DFT results

| compound | case | theory | remark | result |
|---|---|---|---|---|
| Al2O3 (amorphous, 7.2 surface OH per nm²) | N atom (bonded to C and Mo; accepting an H bond from O; one of 2 alike) of intact adsorbed Mo(NtBu)2(NMe2)2, coverage 0.45 per nm² | HSE06 ΔSCF on r2SCAN+rVV10 geometries | its lab check passed, but had no case like this; one small patch, and a learned potential made the glass; the surface is metastable, as it has a lower form; at best metastable, as a reacted form is lower; a bond of the surface opens | core-level N 1s binding energy (from the vacuum level of the adsorbate-free surface, calibrated to one measured line) 402.96 eV |
| interstitial H near the interface of pseudomorphic Si on Si0.75Ge0.25(001) | 6.8 Å into the Si from interface 1, bonded to 2 Si at charge +1, bonded to 1 Si at charge -1 | HISS | one site in one model; shallow levels aren't counted; its depth differs with its charge | stable charge with the Fermi level at the VBM of Si0.75Ge0.25 1 e; stable charge with the Fermi level at the CBM of Si0.75Ge0.25 -1 e |
| Zr in place of one Si atom 2.6 Å below the Si-terminated MnP-type RhSi(011) surface | axes b < a < c | BEEF-vdW on rescaled rev-vdW-DF2 geometries | the same calculation in rev-vdW-DF2 missed its lab check on pure metals; reference state: a whole plane shifted sideways, so it may depend on the slab's size | segregation energy (from the like site 4.2 Å deep, negative if this site is favored) -1.00 eV |
| amorphous indium gallium zinc oxide with an atomic ratio of In:Ga:Zn = 2:1:3 | O atom (bonded to 2 In and 1 Ga; 3.06 Å from the defect) at an O vacancy holding one H (charge -1; as H on metal; the missing O was bonded to 2 In and 2 Zn; nearest metals In at 2.2 Å, In at 2.3 Å, Zn at 2.4 Å, Ga at 2.9 Å and Zn at 3.0 Å) | HSE06 on r2SCAN geometries | such values missed their lab check; a learned potential made the glass; it may ionize in a larger cell; metals trap two of the electrons, and in HSE06 such forms are almost never as stable as charge +1 | quadrupole coupling C_Q of ¹⁷O 4.72 MHz |